Simulation summary

Compound & Space group & Method & Result \\
\hline
SrAlGaTe4 & I222 & r²SCAN & mean nearest-neighbour (NN) distance of gallium for a coordination number of 4 2.641 angstrom \\
AlGaS3 & Cc & r²SCAN & mean nearest-neighbour (NN) distance of gallium for a coordination number of 4 2.292 angstrom; mean nearest-neighbour (NN) distance of aluminum for a coordination number of 4 2.268 angstrom \\
GeAlGaO$_{4}$ & Cc, No. 9 & r²SCAN & mean nearest-neighbour (NN) distance of gallium for a coordination number of 4 1.844 angstrom; mean nearest-neighbour (NN) distance of aluminum for a coordination number of 4 1.764 angstrom \\
Li$_{2}$AlGaI$_{8}$ & C2, No. 5 & r²SCAN & mean nearest-neighbour (NN) distance of gallium for a coordination number of 4 2.572 angstrom; mean nearest-neighbour (NN) distance of aluminum for a coordination number of 4 2.557 angstrom \\
In$_{2}$AlGa$_{3}$As$_{4}$Sb$_{2}$ & Cm, No. 8 & r²SCAN & mean nearest-neighbour (NN) distance of gallium for a coordination number of 4 2.561 angstrom; mean nearest-neighbour (NN) distance of aluminum for a coordination number of 4 2.540 angstrom \\
In$_{2}$AlGaSe$_{4}$ & C2, No. 5 & HSE06 & mean nearest-neighbour (NN) distance of gallium for a coordination number of 4 2.426 angstrom; mean nearest-neighbour (NN) distance of aluminum for a coordination number of 4 2.405 angstrom \\
InAl$_{2}$GaPSb$_{3}$ & Cm, No. 8 & r²SCAN & mean nearest-neighbour (NN) distance of gallium for a coordination number of 4 2.606 angstrom; mean nearest-neighbour (NN) distance of aluminum for a coordination number of 4 2.609 angstrom \\